YCuGa2Al4 in P4/mmm
functional: DFT (PBEsol)
average volume per atom: 17.5 Å³ per atom

TaVPt6 in Cmmm, +0.8% biaxial strain in the (001) plane
functional: vdW-DF
total magnetic moment per atom: 0.12 μB per atom